Calculated properties

Calculations on a Sr atom occupying a Ba lattice site in CoBaSi2 (Pmmn) (1 out of 8) with PBEsol yield a density of states within about 0.4 eV of the Fermi energy of 0.541 states/eV per atom.
Calculations on ZnAu2PtBa6 (R3) with HSE06 yield a density of states within about 0.4 eV of the Fermi energy of 0.654 states/eV per atom.
Calculations on a Mg atom occupying a Si lattice site (site 2 of 7) in Si7C (Pm) (1 out of 28) with GFN1-xTB (tight binding) yield a density of states within about 0.4 eV of the Fermi energy of 0.189 states/eV per atom.
Calculations on a W atom occupying a Ti lattice site in ordered Zr0.5Ti0.5Se2 (P2/m) (1 out of 4) with vdW-DF-cx yield a density of states within about 0.4 eV of the Fermi energy of 0.415 states/eV per atom.
Calculations on a neutral vacant O site (site 2 of 3) in Ru2O5 (C2/m) (28-atom supercell) with GAM yield a density of states within about 0.4 eV of the Fermi energy of 0.550 states/eV per atom.
Calculations on a vanadium atom occupying a Ti lattice site in ordered Hf0.5Ti0.5Ir2Zn (P4/mmm) (1 out of 4) with PBEsol yield a density of states within about 0.4 eV of the Fermi energy of 0.404 states/eV per atom.
Calculations on Zn substituting for In (next to 3 In and 6 La) in La3Co2In4 (P3) (1 in 12) with HSE06 (remark: doubtful: the result may owe much to the strain of another method's geometry) yield a density of states within about 0.4 eV of the Fermi energy of 0.540 states/eV per atom.
Calculations on GaIn6Te4Se3 (Cm) with optB88-vdW yield a density of states within about 0.4 eV of the Fermi energy of 0.399 states/eV per atom.
With PBEsol, we obtain for a neutral Ni vacancy (site 3 of 4) in PtNi4CuAl6 (P4mm) (24-atom cell) a density of states within about 0.4 eV of the Fermi energy of 0.354 states/eV per atom.
With optB86b-vdW, we obtain for neutral interstitial Te in Pd2SbTe3 (P-3) (36-atom supercell) a density of states within about 0.4 eV of the Fermi energy of 0.532 states/eV per atom.
Calculations on Cr2CeCSi2 (P4/mmm) with HSE03 yield a density of states within about 0.4 eV of the Fermi energy of 0.631 states/eV per atom.
With r²SCAN, we obtain for BaAgZn2Ga (C2) a density of states within about 0.4 eV of the Fermi energy of 0.467 states/eV per atom.